Within MACE-MPA-0 (machine-learned potential), N<sub>2</sub>ScY in P4/nmm, #129 is found to have a shear modulus (Hill average) of 136.3 GPa, a Young's modulus (Hill average) of 325.8 GPa, an elastic constant C11 of 368.0 GPa, an elastic constant C12 of 77.25 GPa, an elastic constant C13 of 91.85 GPa and an elastic constant C33 of 342.2 GPa.